Calculated properties

compound, case, functional, remark, ²⁹Si isotropic hyperfine coupling constant [MHz], b(²⁹Si) (A∥ = a + 2b) [MHz]
3C-carborundum, "Nᵢ, 3C polytype, charge +2, spin 1/2, about C2v symmetry, nucleus: Si with 4 C at 1.86 to 1.89 Å, 5.3 Å from the atom with the most spin, mean of 4 alike", PBEsol on HSE06 geometries, the isotropic part lacks core polarization, -6.65, -1.20
elemental silicon, "Al_{Si}-Al_{Si} associate, charge -1, spin 1/2, about D3d symmetry, nucleus: Si with 4 Si at 2.36 Å, 4.37 Å from the atom with the most spin, mean of 6 alike", r2SCAN on HSE06 geometries, the isotropic part lacks core polarization, 1.47, -0.21